First-principles data

Tl2SrSnO6 in R3, no. 146
functional: DFT (r2SCAN)
electron density-of-states effective mass: 0.23 m_0
Nc at 300 K: 2.8e+18 per cm³
gap to the next-higher conduction band: 3.66 eV
mh*: 8.2 m_0
hole DOS mass mdh: 25 m_0
VB effective density of states at 300 K: 3.1e+21 per cm³

GaTaO4 in Pbcn, no. 60
functional: DFT (r2SCAN)
energy above the ground-state hull: 18 meV per atom
crystal binding energy relative to isolated atoms: 6.36 eV atom⁻¹
calculated density: 8.26 g cm⁻³
E_form (SOC): -2.667 eV atom⁻¹